First-principles data

When an In atom (neighbours O at 2.09, 2.15, 2.19, 2.19 and 2.30 Å; H at 1.83 Å; nearest metal Ga at 3.00 Å; 1.83 Å from the defect) at an O vacancy holding two H (charge 0; as two H on metals; the missing O was bonded to 1 In, 1 Ga and 2 Zn; nearest metals Zn at 1.9 Å, Zn at 2.0 Å, In at 2.2 Å, Ga at 2.3 Å and Ga at 3.6 Å) in amorphous In-Ga-Zn oxide (In:Ga:Zn = 1:4:1) is calculated with LAK ΔSCF on r²SCAN geometries (remark: not checked against measurements; a learned potential made the glass; includes a lasting rearrangement of the glass), the In 3d core-level binding energy shift relative to the In average in the defect-free film is 0.02 eV.
We ran DD-RSH-CAM on a substitutional sodium impurity at the zirconium site (Na(Zr)) in ordered Hf₀.₅Zr₀.₅O₂ (P2₁, monoclinic) (an ordered alloy) and found that its E(+1/-1) - E_VBM is 1.95 eV and its E_CBM - E(+1/-1) is 4.77 eV.
We ran r²SCAN+rVV10 on one Ta atom on a suspended 1H-MoS₂ monolayer having a single upper-face S vacancy, with 6% biaxial tensile strain (where it lands from above) (remark: this method missed its lab check) and found that its vertical displacement from the sheet midplane, upward positive is 1.12 Å.
We ran r²SCAN with HSE06 band edges on the silicon interstitial (Siᵢ) in ordered Sc₀.₁₂₅Al₀.₈₇₅N (Cm, monoclinic) (an ordered alloy) (remark: a lower state may be missing; a further charge may be stable) and found that its lowest thermodynamically stable charge state is -2 e.
We ran HSE06 ΔSCF on r²SCAN+rVV10 geometries on an As atom (bonded to 3 H, and to Zr of the surface) of intact adsorbed AsH3 on hydroxylated m-ZrO₂(1̄11) slab with 4.5 bridge-bonded OH per nm² of surface (coverage 0.75 per nm²) (remark: not checked against measurements) and found that its As 3d5/2 BE shift from As with 3 bonded H neighbors in AsH₃ vapor is -0.90 eV.
When a Si atom (bonded to 4 O at 1.61 to 1.62 Å; bonded to the added O; 3.4 Å into the amorphous SiO2 from the interface) at interstitial O (charge -1; spin moment 1 μB; 4.1 Å into the amorphous SiO2 from the interface) in a stack of SiO₂/Si(001) under 1.5% biaxial compressive strain is calculated with HSE06 ΔSCF (remark: atoms' shifts narrowly missed their lab check; one small model of the interface; the mean of any spin-split line; includes a wider rearrangement of the stack; atoms move off their sites; a lower structure may be missing; the frozen core made Si's shifts 12% too large in test molecules; includes this model's interface dipole; not converged with the cell's size), the Si 2p CLS vs. the average BE inside defect-free Si is 3.40 eV.
When B on Mg's site next to Li on Mg's site in MgO (Fm-3m) (charge -1, spin 1/2, about Cs symmetry, nucleus: O with 1 B at 1.58 Å and 5 Mg at 2.08 to 2.36 Å, 1.58 Å from the atom with the most spin) is calculated with DD-PBE0 on HSE06 geometries, the ¹⁷O Fermi contact term is -64.6 MHz, the uniaxial hyperfine constant b of the oxygen-17 nucleus (A∥ = a + 2b) is -5.83 MHz, the eQV_zz/h at the ¹⁷O nucleus is -4.41 MHz and the net spin within the atom's Voronoi cell is 0.043 electrons.
We ran r²SCAN on r²SCAN+rVV10 geometries on an O atom (in C6H14O3V; bonded to V) of the adsorbed product of the step Si-H* + VO(OiPr)3 → Si-VO(OiPr)2* + iPrOH on hydrogen-passivated Si(100)-2×1 surface with a single H on every dimer atom (coverage 0.85 per nm²) (remark: the product may have lower forms; less sure, as electrons probably drifted into a level that the hole pulls down) and found that its QTAIM charge of O in the presence of the core hole, including the hole's charge is -0.55 e and its ΔN_Bader of the adsorbate (core-hole state minus ground state, overestimates charge transfer) is 0.49.